DFT results

formula	space group	system	theory	remark	result	observed
ZrOS	No. 198	-	LDA	doubtful: it includes the strain energy of another functional's geometry	formation energy -2.85 eV per atom	-
ZrSnTe	No. 129	neutral native zirconium interstitial, relative to the pure elements, supercell of 24 atoms	PBE	-	defect formation enthalpy ΔH_f 3.94 eV	-
CuI	No. 156	2D sheet, 3-layer stack	PBE+D3(BJ)	-	IP 4.73 eV	CuI (F-43m): ionisation energy = 6 eV (photoemission threshold)
hcp Ru	No. 194	(0001) facet, 4.2-Å-thick slab	r2SCAN	doubtful: it includes the strain energy of another functional's geometry	surface energy 2.69 J m-2	-
ordered BaSi₁.₅Ge₀.₅	No. 44	(010) facet, 7.1-Å-thick slab	PBEsol	-	surface energy 0.82 J m-2	-
cotunnite-type CaH₂	No. 62	-	PW91	-	computed widest gap in the density of states around E_F 3.064 eV; computed E_gap (HOMO-LUMO) 3.064 eV	-
B2 AlRu	Pm-3m	(110) surface, 8.5 Å film	PBE	-	density of states N(E) averaged over approximately E_F ± 0.2 eV 0.874 states/eV per atom	-
PtNi₃	No. 12	(100) facet, 12.7-Å-thick slab	PBE	-	surface energy 1.79 J m-2	-
NbTiO₄	No. 119	(100) facet, 7.9-Å-thick slab	optB86b-vdW+U	doubtful: it includes the strain energy of another functional's geometry	surface energy 1.21 J m-2	-
Fe₃Co	No. 65	-	PBEsol	doubtful	density of states N(E) averaged over approximately E_F ± 0.2 eV 0.736 states/eV per atom	-
ordered Hf₀.₂₅Zr₀.₇₅O₂	No. 115	nitrogen-on-oxygen substitution (site 2 of 4), 12.5% N doping	r2SCAN	-	net μ_spin per cell 1 Bohr magnetons; largest single-site spin moment (m_max) 0.561 Bohr magnetons	-
MgZnSSe	No. 160	(112̄0) facet, 4.0-Å-thick slab	r2SCAN	-	computed E_gap 3.25 eV	-
alpha-GeTe	R3m	(11-20) surface, 4.2 Å film	PBE0@PBE	-	EA 3.51 eV	GeTe (R3m): electron affinity = 4.2 eV (2e+20 carriers per cm³, from Al-Al2O3-GeTe junction, tunnelling)
Al₃As₂Bi	No. 119	(100) facet, 8.3-Å-thick slab	PBE	-	EA 4.15 eV	-
AgAlCl₄	No. 12	-	PET-OMat-S+D3(BJ) (machine-learned potential)	-	bulk modulus B 21 GPa	-
GaTeCl	-	silicon-on-gallium substitution in a sheet, 1 in every 12 substituted	LDA	-	computed widest gap in the density of states around E_F 1.484 eV; computed E_gap (HOMO-LUMO) 0.221 eV	-